First-principles data

- dissociation of adsorbed Ir(CH2CHCH2)3 to adsorbed Ir(CH2CHCH2)2 and CH2CHCH2 on the Ir(111) surface with CH3C preadsorbed at a coverage of 3.7 nm⁻², surface cell area 1.61 nm²: rev-vdW-DF2 Ir–C distance in the transition state, breaking bond 2.89 angstrom, abs(ν_imag) at the TS, rigid slab 187 1/cm, net Bader charge on the adsorbate in the activated complex 0.12 e, ΔE_ZPE‡ for the forward reaction -0.06 eV